First-principles data

Compound; System; Functional; Remark; Core-level Ru 3d5/2 binding-energy shift (relative to the substrate's own line) [eV]
clean (110) surface of RuAl; "surface Ru atom (bonded to 6 Al and 4 Ru, and to N of the adsorbate; 0.2 Å above the adsorbate-free surface's top heavy atom) beside intact adsorbed HNMe2, coverage 1.00 per nm²"; PBEsol ΔSCF on r2SCAN+rVV10 geometries; its lab check passed, but had no case like this; 0.22